Simulation summary

Task: estimate the HSE06 on r2SCAN+rVV10 geometries result for a freestanding (110)-oriented Hf0.5Zr0.5O2 thin film 8 cation layers thick, cut from the ferroelectric orthorhombic Pca2_1 phase (clean slab, biaxial strain of +1.5%, polar axis along c, alternating Hf/Zr layers) (remark: this method missed its lab check; the k-mesh can miss a band edge).
Answer: ionisation energy (from the bulk band edge, mean of both faces) 6.83 eV

Q: What does r2SCAN+rVV10 give for a free-standing (100) film of 8 cation layers cut from tetragonal (P42/nmc) ZrO2 (indexed on a 3.6 × 3.6 × 5.2 Å cell, bare) (remark: not checked against measurements; the film left that phase as it relaxed, and what it became depends on the search; the k-mesh can miss a band edge)?
A: The ionisation energy (mean of both faces) is 6.00 eV, the electron affinity (mean of both faces) is 1.98 eV and the calculated band gap (counting any surface states) is 4.02 eV.

Task: estimate the one-shot HSE06 on r2SCAN+rVV10 orbitals and geometries result for a free-standing (010) slab of monoclinic (P21/c) HfO2 with 6 cation layers (each surface carrying 1 added H2O per 26 Å²) (remark: not checked against measurements; sensitive to the arrangement of H; the k-mesh can miss a band edge).
Answer: ionisation energy (face with the higher vacuum level) 7.89 eV, ionisation energy (face with the lower vacuum level) 7.60 eV, electron affinity (face with the higher vacuum level) 1.92 eV, electron affinity (face with the lower vacuum level) 1.62 eV and calculated band gap (counting any surface states) 5.97 eV